DFT results

According to detailed balance with unit sticking on r2SCAN+rVV10//rev-vdW-DF2, Si-terminated PtSi(011) slab (axes b < a < c) carrying adsorbed SiCl₂F₂ (remark: the same calculation in rev-vdW-DF2 missed its lab check on binding energies) has a log10 of the desorption rate constant in s⁻¹ at 200 °C of 12.6, a log10 of the desorption rate constant in s⁻¹ at 300 °C of 13.1 and a log10 of the desorption rate constant in s⁻¹ at 400 °C of 13.4.
At the detailed balance with unit sticking on optB88-vdW//rev-vdW-DF2 level, SiHCl₃ adsorbed on the Si-terminated NbSi₂(10-12) surface (remark: the same calculation in rev-vdW-DF2 missed its lab check on binding energies; some starts fell apart, so it may be short-lived) shows a log10 of the desorption rate constant in s⁻¹ at 200 °C of 11.2, a log10 of the desorption rate constant in s⁻¹ at 300 °C of 11.9 and a log10 of the desorption rate constant in s⁻¹ at 400 °C of 12.4.